First-principles data

GaIn3As4 (P3m1), (11-20) surface plane, 6.3 Å film / DFT-r2SCAN / mean distance to the nearest neighbour 2.557 Å / distance between the film's outermost nuclei 4.806 Å / shortest distance between two atoms 2.408 Å
Ti5Sb3 (I4/mcm), (101) surface, 4.8 Å film / DFT-r2SCAN / mean distance to the nearest neighbour 2.725 Å / distance between the film's outermost nuclei 3.218 Å / shortest distance between two atoms 2.599 Å
SnInAu2 (R3m), (11-20) surface plane, 7.9 Å film / DFT-PBEsol / mean distance to the nearest neighbour 2.750 Å / distance between the film's outermost nuclei 5.404 Å / shortest distance between two atoms 2.691 Å
AlAuS2 (R-3m), (11-20) surface plane, 12.3 Å film / DFT-r2SCAN / mean distance to the nearest neighbour 2.308 Å / distance between the film's outermost nuclei 10.87 Å / shortest distance between two atoms 2.265 Å
CoIr4Ru4 (I4/mmm), (110) surface plane, 11.3 Å film / DFT-PBEsol / mean distance to the nearest neighbour 2.575 Å / distance between the film's outermost nuclei 9.290 Å / shortest distance between two atoms 2.554 Å
ReWS4 (Pmmn), freestanding sheet, 2 layers / r2SCAN+rVV10 / mean distance to the nearest neighbour 2.384 Å / height between the outermost atoms 9.434 Å / mean spacing of the layers 6.201 Å
Nb2TiC2 (C2/c), (110) surface plane, 8.9 Å film / DFT-r2SCAN / mean distance to the nearest neighbour 2.086 Å / distance between the film's outermost nuclei 7.593 Å / shortest distance between two atoms 2.047 Å
TiInAgS3, (010)-oriented slab, about 8 Å thick (on the ordered crystal's own axes), with Hg for the outermost In / DFT-PBEsol / mean distance to the nearest neighbour 2.456 Å / height between the outermost atoms 5.845 Å / distance from a replaced site to the nearest atom of the rest of the film 2.757 Å
GaBN2 (P3m1), (11-20) surface plane, 5.7 Å film / DFT-HSE06 / mean distance to the nearest neighbour 1.550 Å / distance between the film's outermost nuclei 4.750 Å / shortest distance between two atoms 1.443 Å
In4CuAg2 (C2/m), (100) surface plane, 11.9 Å film / DFT-r2SCAN / mean distance to the nearest neighbour 2.675 Å / distance between the film's outermost nuclei 10.54 Å / shortest distance between two atoms 2.614 Å
MoNbSe3Te (Pmn21), freestanding sheet, 1 layer / r2SCAN+D3(BJ) / mean distance to the nearest neighbour 2.584 Å / height between the outermost atoms 3.545 Å / lattice constant a 3.449 Å / lattice constant b 5.962 Å
HgSr2Ge (Fm-3m), (110) surface plane, 10.9 Å film / DFT-r2SCAN / mean distance to the nearest neighbour 3.275 Å / distance between the film's outermost nuclei 8.383 Å / shortest distance between two atoms 3.244 Å
Cd5S4Se (R-3m), (11-20) surface plane, 7.7 Å film / DFT-r2SCAN / mean distance to the nearest neighbour 2.570 Å / distance between the film's outermost nuclei 6.434 Å / shortest distance between two atoms 2.536 Å
Cu3AsTe4 (Pmn21), (110) surface plane, 10.9 Å film / DFT-r2SCAN / mean distance to the nearest neighbour 2.528 Å / distance between the film's outermost nuclei 10.25 Å / shortest distance between two atoms 2.455 Å
AlCuAuMn (F-43m), (110) surface plane, 4.3 Å film / DFT-PBEsol / mean distance to the nearest neighbour 2.599 Å / distance between the film's outermost nuclei 2.326 Å / shortest distance between two atoms 2.572 Å
Sc5Co4Pd (P4/mmm), (110) surface, 8.7 Å film / DFT-r2SCAN / mean distance to the nearest neighbour 2.605 Å / distance between the film's outermost nuclei 6.874 Å / shortest distance between two atoms 2.469 Å